Computed values

Compound & Space group & System & Method & Result & measured \\
\hline
CaCu₄Au & F4̄3m & - & r²SCAN & ΔH_f -0.21 eV per atom & - \\
HfTiTaNb3O8N4 & P21 & (101) surface & r²SCAN & specific surface energy 1.49 J/m^2 & - \\
ZrMoGe & Cmce & - & r²SCAN & mean atomic volume 17.7 Å3/atom & - \\
CdGeS & Pmn2₁ & start: r²SCAN, carriers: electrons & G0W0@r2SCAN, with spin-orbit coupling where it matters, averaged at 300 K, over all directions & mean effective mass of conduction electrons from one-shot GW 0.11 m0 & - \\
Mo₃N₄ & P6₃/m & - & r²SCAN & K_0 220 GPa & - \\
Zr₃Al₂SiN & Fd3̄m & (110) face & r²SCAN & specific surface energy 1.68 J/m^2 & - \\
Al₆(C₃H₈N₆)F₂₀·2H₂O & P1 & - & r2SCAN+rVV10 & mean atomic volume 9.0 Å3/atom & - \\
α-alumina & - & - & GW (G0W0@r2SCAN) & calculated bandgap 9.70 eV & band gap = 8.8 eV (α, direct) \\